low-density a-InGaZnO4 (ρ = 5.53 g/cm³), In atom (with a share of the trapped electrons; neighbours O at 2.21, 2.25, 2.30, 2.39 and 2.42 Å; nearest metal In at 2.87 Å; 2.76 Å from the defect) at interstitial H (charge -1; as a hydroxyl; nearest metals Ga at 2.3 Å, Zn at 2.6 Å, In at 2.8 Å, In at 2.8 Å and Zn at 2.9 Å) | HSE06 on r2SCAN geometries (remark: such values missed their lab check, which had only other elements; a learned potential made the glass; it may ionize in a larger cell; metals trap two of the electrons, and in HSE06 such forms are almost never as stable as charge +1; includes a lasting rearrangement of the glass) | quadrupole coupling C_Q of ¹¹⁵In -225 MHz | field-gradient asymmetry η 0.39
amorphous oxide with a metal composition of In:Ga:Zn = 4:2:3, In atom (neighbours O at 2.12, 2.22, 2.23, 2.24 and 2.60 Å; H at 1.87 Å; nearest metal Zn at 3.36 Å; 1.87 Å from the defect) at interstitial H (charge -1; as H on metal; nearest metals In at 1.9 Å, In at 1.9 Å, Zn at 3.5 Å, Zn at 3.5 Å and In at 3.6 Å) | r²SCAN (remark: such values missed their lab check, which had only other elements; a learned potential made the glass; usually not the lowest form at this charge; includes a lasting rearrangement of the glass) | quadrupole coupling C_Q of ¹¹⁵In -173 MHz | field-gradient asymmetry η 0.58
amorphous oxide with a metal composition of In:Ga:Zn = 10:1:1, In atom (bonded to 6 O; 2.91 Å from the defect) at interstitial H (charge +1; as a hydroxyl; nearest metals Zn at 2.2 Å, In at 2.6 Å, In at 2.7 Å, In at 2.8 Å and In at 2.9 Å) | LAK on r2SCAN geometries (remark: such values missed their lab check, which had only other elements; a learned potential made the glass) | quadrupole coupling C_Q of ¹¹⁵In 187 MHz
amorphous In-Ga oxide (In:Ga = 3:1), In atom (bonded to 5 O; to 6 O without the defect; 2.31 Å from the defect) at an O vacancy holding one H (charge +1; as H on metal; the missing O was bonded to 4 In; nearest metals In at 2.1 Å, In at 2.2 Å, In at 2.3 Å, In at 3.0 Å and Ga at 3.3 Å) | HSE06 on r2SCAN geometries (remark: such values missed their lab check, which had only other elements; a learned potential made the glass; the sign means little, as η is near 1) | quadrupole coupling C_Q of ¹¹⁵In 136 MHz
amorphous oxide with a metal composition of In:Ga:Zn = 2:1:1, In atom (bonded to 5 O; to 6 O without the defect; 3.83 Å from the defect) at interstitial H (charge -1; as H on metal; nearest metals In at 1.7 Å, Zn at 2.3 Å, Ga at 3.0 Å, In at 3.4 Å and In at 3.4 Å) | HSE06 on r2SCAN geometries (remark: such values missed their lab check, which had only other elements; a learned potential made the glass; usually not the lowest form at this charge) | quadrupole coupling C_Q of ¹¹⁵In 146 MHz
amorphous In-Ga-Zn oxide (In:Ga:Zn = 5:1:3), In atom (bonded to 5 O at 2.08 to 2.24 Å) (the higher in coupling of 2 such), defect-free, quenched sample 2 | r²SCAN (remark: such values missed their lab check, which had only other elements; a learned potential made the glass) | quadrupole coupling C_Q of ¹¹⁵In -185 MHz | field-gradient asymmetry η 0.72